{"formula": "amorphous Ga2O3", "case": "Ga atom (bonded to 4 O; 3.65 Å from the defect) at an O vacancy holding two H (charge 0; as two H on metals; the missing O was bonded to 4 Ga; nearest metals Ga at 1.8 Å, Ga at 2.1 Å, Ga at 2.2 Å, Ga at 2.3 Å and Ga at 3.2 Å)", "xc": "LAK on r2SCAN geometries", "remark": "such values missed their lab check; a learned potential made the glass", "gallium-71 quadrupolar coupling C_Q [MHz]": -18.8}
{"formula": "low-density amorphous InGaZnO4 (5.24 g/cm³)", "case": "Ga atom (with a share of the trapped electrons; neighbours O at 1.86, 1.89 and 1.97 Å; nearest metal Zn at 2.49 Å; 1.37 Å from the defect) at an O vacancy (charge 0; the missing O was bonded to 1 In, 1 Ga and 1 Zn; nearest metals Ga at 1.4 Å, Zn at 1.8 Å, In at 2.2 Å, Zn at 3.0 Å and In at 3.5 Å)", "xc": "HSE06 on r2SCAN geometries", "remark": "such values missed their lab check; a learned potential made the glass", "gallium-71 quadrupolar coupling C_Q [MHz]": -21.5, "electric field gradient asymmetry parameter": 0.61}
{"formula": "amorphous In-Ga-Zn oxide (In:Ga:Zn = 1:3:2)", "case": "Ga atom (bonded to 4 O; 3.22 Å from the defect) at an O vacancy holding one H (charge +1; as H on metal; the missing O was bonded to 1 In, 1 Ga and 2 Zn; nearest metals Ga at 1.8 Å, Zn at 1.9 Å, In at 2.4 Å, Zn at 2.6 Å and Ga at 3.6 Å)", "xc": "HSE06 on r2SCAN geometries", "remark": "such values missed their lab check; a learned potential made the glass", "gallium-71 quadrupolar coupling C_Q [MHz]": 15.4}
{"formula": "amorphous In-Ga-Zn-O (In:Ga:Zn = 1:2:1)", "case": "Ga atom (bonded to 4 O; 2.35 Å from the defect) at an O vacancy holding two H (charge +2; as one H on metal and a hydroxyl; the missing O was bonded to 1 Ga and 3 Zn; nearest metals Zn at 1.8 Å, Zn at 1.9 Å, Zn at 2.1 Å, Ga at 2.4 Å and In at 3.4 Å)", "xc": "HSE06 on r2SCAN geometries", "remark": "such values missed their lab check; a learned potential made the glass", "gallium-71 quadrupolar coupling C_Q [MHz]": 13.1}
{"formula": "amorphous In-Ga-Zn-O (In:Ga:Zn = 2:1:1)", "case": "Ga atom (bonded to 4 O at 1.82 to 1.94 Å), defect-free, quenched sample 2", "xc": "r2SCAN with semicore states", "remark": "such values missed their lab check; a learned potential made the glass", "gallium-71 quadrupolar coupling C_Q [MHz]": 19.6}
{"formula": "amorphous In-Ga-Zn-O (In:Ga:Zn = 4:2:3)", "case": "Ga atom (bonded to 5 O; 3.77 Å from the defect) at an O vacancy holding one H (charge +1; as H on metal; the missing O was bonded to 3 In; nearest metals In at 2.1 Å, In at 2.2 Å, In at 2.4 Å, In at 3.1 Å and In at 3.2 Å)", "xc": "DFT-r2SCAN", "remark": "such values missed their lab check; a learned potential made the glass", "gallium-71 quadrupolar coupling C_Q [MHz]": -23.5, "electric field gradient asymmetry parameter": 0.56}
{"formula": "amorphous Ga-Zn oxide (Ga:Zn = 1:5)", "case": "Ga atom (bonded to 4 O; 3.69 Å from the defect) at interstitial H (charge -1; as H on metal; nearest metals Zn at 1.6 Å, Zn at 1.7 Å, Zn at 2.2 Å, Zn at 2.8 Å and Zn at 3.2 Å)", "xc": "HSE06 on r2SCAN geometries", "remark": "such values missed their lab check; a learned potential made the glass; usually not the lowest form at this charge; includes a lasting rearrangement of the glass", "gallium-71 quadrupolar coupling C_Q [MHz]": 18.4}
{"formula": "amorphous Ga-Zn oxide (Ga:Zn = 2:1)", "case": "Ga atom (bonded to 4 O; 3.02 Å from the defect) at interstitial H (charge -1; as a hydroxyl; nearest metals Ga at 2.4 Å, Zn at 2.4 Å, Ga at 2.7 Å, Ga at 2.9 Å and Ga at 2.9 Å)", "xc": "HSE06 on r2SCAN geometries", "remark": "such values missed their lab check; a learned potential made the glass; metals trap two of the electrons, and in HSE06 such forms are almost never as stable as charge +1; includes a lasting rearrangement of the glass", "gallium-71 quadrupolar coupling C_Q [MHz]": 11.0}
{"formula": "amorphous Ga-Zn oxide (Ga:Zn = 1:2)", "case": "Ga atom (bonded to 4 O; 3.61 Å from the defect) at interstitial H (charge -1; as a hydroxyl; nearest metals Zn at 2.5 Å, Zn at 2.7 Å, Zn at 2.8 Å, Ga at 2.9 Å and Ga at 3.0 Å)", "xc": "LAK on r2SCAN geometries", "remark": "such values missed their lab check; a learned potential made the glass; it may ionize in a larger cell; metals trap two of the electrons, and in HSE06 such forms are almost never as stable as charge +1", "gallium-71 quadrupolar coupling C_Q [MHz]": 31.6}
{"formula": "amorphous In-Ga-Zn-O (In:Ga:Zn = 2:1:3)", "case": "Ga atom (bonded to 5 O; 3.00 Å from the defect) at interstitial H (charge -1; as a hydroxyl; nearest metals Zn at 2.4 Å, Ga at 2.5 Å, In at 2.7 Å, In at 2.7 Å and In at 2.7 Å)", "xc": "DFT-r2SCAN", "remark": "such values missed their lab check; a learned potential made the glass; metals trap two of the electrons, and in HSE06 such forms are almost never as stable as charge +1; includes a lasting rearrangement of the glass", "gallium-71 quadrupolar coupling C_Q [MHz]": -15.3, "electric field gradient asymmetry parameter": 0.50}
{"formula": "amorphous In-Ga-Zn-O (In:Ga:Zn = 2:2:1)", "case": "Ga atom (bonded to 4 O; 2.29 Å from the defect) at interstitial H (charge +1; as a hydroxyl; nearest metals Ga at 2.3 Å, Ga at 2.3 Å, Zn at 2.4 Å, Zn at 2.5 Å and In at 2.6 Å)", "xc": "LAK on r2SCAN geometries", "remark": "such values missed their lab check; a learned potential made the glass; includes a lasting rearrangement of the glass", "gallium-71 quadrupolar coupling C_Q [MHz]": 24.5}
{"formula": "amorphous InGaO_x (In/Ga = 1/5)", "case": "Ga atom (bonded to 6 O at 1.85 to 2.31 Å), defect-free, quenched sample 2", "xc": "DFT-r2SCAN", "remark": "such values missed their lab check; a learned potential made the glass", "gallium-71 quadrupolar coupling C_Q [MHz]": 27.2, "electric field gradient asymmetry parameter": 0.68}
{"formula": "amorphous GaZnO_x (Ga/Zn = 5/1)", "case": "Ga atom (bonded to 4 O at 1.81 to 1.89 Å), defect-free, quenched sample 1", "xc": "HSE06 on r2SCAN geometries", "remark": "such values missed their lab check; a learned potential made the glass", "gallium-71 quadrupolar coupling C_Q [MHz]": 23.4}
{"formula": "amorphous InGaO_x (In/Ga = 1/1)", "case": "Ga atom (bonded to 5 O; 3.71 Å from the defect) at an O vacancy holding two H (charge 0; as two H on metals; the missing O was bonded to 1 In and 2 Ga; nearest metals Ga at 1.9 Å, Ga at 2.0 Å, In at 2.2 Å, In at 3.2 Å and Ga at 3.2 Å)", "xc": "DFT-r2SCAN", "remark": "such values missed their lab check; a learned potential made the glass", "gallium-71 quadrupolar coupling C_Q [MHz]": 16.5, "electric field gradient asymmetry parameter": 0.09}
{"formula": "amorphous InGaO_x (In/Ga = 3/1)", "case": "Ga atom (bonded to 4 O; 3.01 Å from the defect) at interstitial H (charge -1; as H on metal; nearest metals Ga at 1.5 Å, Ga at 3.0 Å, In at 3.0 Å, Ga at 3.1 Å and Ga at 3.2 Å)", "xc": "LAK on r2SCAN geometries", "remark": "such values missed their lab check; a learned potential made the glass; usually not the lowest form at this charge", "gallium-71 quadrupolar coupling C_Q [MHz]": 23.1}
{"formula": "amorphous In-Ga-Zn-O (In:Ga:Zn = 3:1:2)", "case": "Ga atom (bonded to 4 O; 3.08 Å from the defect) at interstitial H (charge +1; as a hydroxyl; nearest metals In at 2.6 Å, In at 2.7 Å, Ga at 2.9 Å, In at 3.0 Å and Ga at 3.1 Å)", "xc": "DFT-r2SCAN", "remark": "such values missed their lab check; a learned potential made the glass", "gallium-71 quadrupolar coupling C_Q [MHz]": -19.8, "electric field gradient asymmetry parameter": 0.23}
{"formula": "amorphous In-Ga-Zn oxide (In:Ga:Zn = 4:1:1)", "case": "Ga atom (bonded to 5 O; 3.62 Å from the defect) at interstitial H (charge -1; as a hydroxyl; nearest metals In at 2.6 Å, In at 2.6 Å, Zn at 2.7 Å, In at 2.8 Å and In at 2.8 Å)", "xc": "LAK on r2SCAN geometries", "remark": "such values missed their lab check; a learned potential made the glass; metals trap two of the electrons, and in HSE06 such forms are almost never as stable as charge +1", "gallium-71 quadrupolar coupling C_Q [MHz]": -13.8}
{"formula": "amorphous In-Ga-Zn oxide (In:Ga:Zn = 10:1:1)", "case": "Ga atom (bonded to 4 O; 3.21 Å from the defect) at an O vacancy holding two H (charge +2; as one H on metal and a hydroxyl; the missing O was bonded to 3 In; nearest metals In at 1.8 Å, In at 2.3 Å, In at 2.3 Å, In at 3.2 Å and In at 3.6 Å)", "xc": "LAK on r2SCAN geometries", "remark": "such values missed their lab check; a learned potential made the glass", "gallium-71 quadrupolar coupling C_Q [MHz]": 12.2}
{"formula": "amorphous InGaO_x (In/Ga = 1/2)", "case": "Ga atom (bonded to 4 O at 1.80 to 1.88 Å), defect-free, quenched sample 2", "xc": "r2SCAN with semicore states", "remark": "such values missed their lab check; a learned potential made the glass; the sign means little, as η is near 1", "gallium-71 quadrupolar coupling C_Q [MHz]": -13.1}
{"formula": "amorphous GaZnO_x (Ga/Zn = 1/1)", "case": "Ga atom (bonded to 4 O; 2.85 Å from the defect) at interstitial H (charge -1; as a hydroxyl; nearest metals Ga at 2.4 Å, Ga at 2.5 Å, Zn at 2.5 Å, Ga at 2.7 Å and Ga at 2.9 Å)", "xc": "HSE06 on r2SCAN geometries", "remark": "such values missed their lab check; a learned potential made the glass; metals trap two of the electrons, and in HSE06 such forms are almost never as stable as charge +1; includes a lasting rearrangement of the glass", "gallium-71 quadrupolar coupling C_Q [MHz]": 16.4}
{"formula": "amorphous In-Ga-Zn oxide (In:Ga:Zn = 3:2:1)", "case": "Ga atom (bonded to 4 O; 3.82 Å from the defect) at interstitial H (charge -1; as a hydroxyl; nearest metals Zn at 2.3 Å, In at 2.5 Å, Ga at 2.6 Å, In at 2.8 Å and In at 3.4 Å)", "xc": "LAK on r2SCAN geometries", "remark": "such values missed their lab check; a learned potential made the glass; it may ionize in a larger cell; metals trap two of the electrons, and in HSE06 such forms are almost never as stable as charge +1", "gallium-71 quadrupolar coupling C_Q [MHz]": 29.3}
{"formula": "amorphous In-Ga-Zn-O (In:Ga:Zn = 2:1:2)", "case": "Ga atom (bonded to 5 O; 2.75 Å from the defect) at an O vacancy holding one H (charge -1; as H on metal; the missing O was bonded to 1 In, 1 Ga and 2 Zn; nearest metals Ga at 1.5 Å, In at 1.9 Å, Zn at 2.2 Å, In at 3.0 Å and In at 3.6 Å)", "xc": "HSE06 on r2SCAN geometries", "remark": "such values missed their lab check; a learned potential made the glass; metals trap two of the electrons, and in HSE06 such forms are almost never as stable as charge +1", "gallium-71 quadrupolar coupling C_Q [MHz]": 24.2}
{"formula": "amorphous InGaO_x (In/Ga = 2/1)", "case": "Ga atom (bonded to 4 O; 3.23 Å from the defect) at an O vacancy holding one H (charge -1; as H on metal; the missing O was bonded to 2 In and 1 Ga; nearest metals In at 1.4 Å, In at 1.9 Å, Ga at 2.2 Å, In at 3.4 Å and In at 3.4 Å)", "xc": "HSE06 on r2SCAN geometries", "remark": "such values missed their lab check; a learned potential made the glass; metals trap two of the electrons, and in HSE06 such forms are almost never as stable as charge +1", "gallium-71 quadrupolar coupling C_Q [MHz]": 22.9}
{"formula": "amorphous In-Ga-Zn-O (In:Ga:Zn = 1:1:2)", "case": "Ga atom (bonded to 4 O at 1.82 to 1.88 Å), defect-free, quenched sample 6", "xc": "LAK on r2SCAN geometries", "remark": "such values missed their lab check; a learned potential made the glass", "gallium-71 quadrupolar coupling C_Q [MHz]": -13.1}